## PtPdGe$_2$ [#26]
DFT (r2SCAN) results
volume: 16.3 Å³ per atom

## Na3Cr3GeO8 [P2/m], +2% uniaxial strain along [010]
DFT (PBEsol) results
volume: 10.8 Å³ per atom